DFT results

Compound & Symmetry & Case & Functional & Remark & Energy of formation [eV] \\
\hline
MnRu5Al4 & P4/mmm & neutral Mn-on-Al antisite (site 2 of 2), 40-atom cell, from the pure elements & DFT (r2SCAN) & - & 0.81 \\
rhombohedral Sr$_{3}$RuO$_{6}$ & No. 148 & neutral missing oxygen atom (site 2 of 2), 40-atom cell, chemical potentials of the pure elements & SevenNet-l3i5 (machine-learned potential) & - & 1.97 \\
triclinic SrLa$_{2}$P$_{2}$N$_{6}$ & No. 2 & neutral missing lanthanum atom, 33-atom cell, chemical potentials of the pure elements & vdW-DF-C09 & doubtful: it includes the strain energy of another functional's geometry & 6.87 \\
TiPt6Ga & P4/mmm & neutral Pt vacancy (next to 4 Ga and 8 Pt), 32-atom cell, from the pure elements & DFT-PBEsol & doubtful & 1.36 \\
Mn3FeNi12 & Cmmm & neutral Mn vacancy (site 1 of 2), 32-atom cell, from the pure elements & PET-OMat-S (machine-learned potential) & - & 2.18 \\
tetragonal TiPd$_{12}$Sn$_{3}$ & No. 123 & neutral palladium antisite on the tin site (site 2 of 2), 32-atom cell, chemical potentials of the pure elements & DFT (LDA) & doubtful: it includes the strain energy of another functional's geometry & 2.36 \\
triclinic Cs$_{2}$PSe$_{5}$ & No. 2 & neutral missing selenium atom (site 5 of 5), 32-atom cell, chemical potentials of the pure elements & DFT (r2SCAN) & - & 0.41 \\
tetragonal CaLa$_{2}$Si$_{2}$ & No. 127 & neutral interstitial boron, 30-atom cell, chemical potentials of the pure elements & DFT (LDA) & doubtful: it includes the strain energy of another functional's geometry & 1.07 \\